Calculated properties

crystal, space group, system, theory, remark, result, experimental value
β-GaSe, P63/mmc, "sheet, 4 layers", PBE+D3(BJ), -, electron affinity χ 4.08 eV, GaSe (phase not stated): electron affinity = 3.35 eV
orthorhombic BTi, "Pnma, orthorhombic", "(001) facet, d_slab = 4.5 Å", DFT (LDA), -, ⟨dNN⟩ 1.941 Å; slab thickness between the outermost nuclei 3.277 Å; separation of the closest pair of atoms 1.731 Å, -
O3-NaTiO2, R-3m, "(11-20) surface, 9.0 Å film", DFT-PBE, -, E_vac − EF 2.23 eV, -
AlB2-type B2Zr, -, "(11-20) facet, d_slab = 9.4 Å", DFT-PBE, doubtful: it includes the strain energy of another functional's geometry, surface energy γ 3.44 J m-2, -
SnO2, P-3m1, "sheet, 1 layer", PBE+D3(BJ), -, heat of formation -1.43 eV atom⁻¹, -
tetragonal IrPt, "P4/mmm, tetragonal", -, DFT-PBE, -, mass density 21.36 g/cm^3; ⟨dNN⟩ 2.767 Å; Pt–neighbour distance averaged over the 12 closest atoms 2.772 Å; Ir–neighbour distance averaged over the 12 closest atoms 2.772 Å, -
trigonal S6Ti2Zr, "P-3m1, trigonal", "substitutional Bi impurity at the Zr site (BiZr), 1 in every 4 substituted", rVV10, doubtful, net μ_spin per cell 0.472 Bohr magnetons; maximum local spin moment 0.039 Bohr magnetons, -
hexagonal AsPSe3Y4, "P-6m2, hexagonal", -, DFT (LDA), -, volume per atom 25.9 Å3/atom, -